DFT results

Task: estimate the DFT-HSE06 result for Na6Cd2O2(O2)3 [P3m1].
Answer: calculated smallest direct gap 1.84 eV and calculated band gap including spin-orbit coupling 1.83 eV

Task: estimate the DFT-HSE06 result for Y2Cu2O5 [I41/amd].
Answer: calculated smallest direct gap 2.48 eV, volumetric mass density 5.29 g cm⁻³ and ΔE vs. competing phases 262 meV/atom